Calculated properties

formula  symmetry  system  method  remark  result
glassy Ga₂O₃  -  O atom (bonded to 3 Ga; 3.51 Å from the defect) at an O vacancy (charge +2; the missing O was bonded to 3 Ga; nearest metals Ga at 2.1 Å, Ga at 2.2 Å, Ga at 3.0 Å, Ga at 3.1 Å and Ga at 3.3 Å)  r²SCAN  not checked against measurements; a learned potential made the glass; without the cell's charged background, about 0.2 eV higher per unit of positive charge; with the core hole its sign may differ  initial-state O 1s binding energy relative to the average for oxygen in the defect-free film 0.66 eV; initial-state O 1s core-level shift (CLS) from the same atom's binding energy in the pristine structure 0.42 eV
O at an interstitial site in amorphous In-Zn oxide (In:Zn = 5:1 at. ratio)  -  at a site where it rests at charge 0 as a peroxide ion, with O bonded to Zn at 2.02 Å, Zn at 2.04 Å, In at 2.26 Å, and O bonded to In at 2.14 Å, In at 2.15 Å, Fermi level at the conduction band minimum, against ½O2  HSE06  a learned potential made the glass; not checked against measurements, and a related check on crystals missed; one site in one model; includes a lasting rearrangement of the glass  energy required to form the defect in charge state 0 1.03 eV; energy required to form the defect in charge state -2 -0.01 eV
gaseous GeH2FCl  -  name: chlorofluorogermane  binary-encounter-Bethe (BEB) theory on G0W0 levels//ωB97X-D3(BJ)  not checked against measurements  position of the maximum in the electron ionisation cross-section 78 eV
Hf₂Si₂O₅N₂ with an amorphous structure  -  one triplet O2 molecule  r2SCAN on r2SCAN+rVV10 geometries  not checked against measurements; a learned potential made the glass; the search can miss sites where the gas takes an electron or reacts; for the intact gas, which may also react with the glass; may be too low, as a cell with no path isn't counted; in some cells what the saddle joins is unconfirmed, or the gas is partly an ion, which semilocal DFT favours, or some of the gas's spin passes to the glass, or the top is approximate, as no saddle converged  median permeation barrier over 4 cells (highest point on the lowest-barrier path through the glass, relative to the free gas) 2.68 eV; activation energy for diffusion, from the most stable site to the top of the easiest path through the glass (median of 4 cells) 2.57 eV
rock salt Al0.67Sc0.33N with P on 2.08% of the anion sites  -  cell and ions relaxed to zero stress, single Al₃₂Sc₁₆PN₄₇ SQS cell  GGA-PBEsol  the same calculation in HSE06 missed its lab check  calculated VBM–CBM gap (counting any defect levels) 1.13 eV
Ta on W's site in free-standing monolayer WSe2 (2H) under 4% biaxial tension  -  -  HSE06  such values missed their lab check  ε(1+/0) − Ev -0.22 eV; Ec − ε(1+/0) 1.71 eV; ε(+1/0) vs. vacuum -5.81 eV; ε(0/1-) − Ev 0.55 eV; Ec − ε(0/1-) 0.93 eV; ε(0/-1) vs. vacuum -5.04 eV
the reaction N2H4* → 2 NH2* on Ru(0001) precovered with 1.3 hfac per nm²  -  1.59 nm² cell, hfac: hexafluoroacetylacetonate  rev-vdW-DF2  this method missed its lab check on clean surfaces' barriers; any barrier to entering the layer is left out  TS energy vs. gas-phase reactant -1.88 eV
vanadium nitride  No. 225  sheared along [112̄] on (111), cell otherwise free to relax  r²SCAN  this method missed its lab check; in r2SCAN the structure is unstable, or nearly so, even before it's strained; another distortion may set in much earlier; earlier instabilities weren't tested  theoretical strength in shear τth (first local maximum of the Cauchy stress) 51.5 GPa; theoretical shear strength normalised by the shear modulus 0.260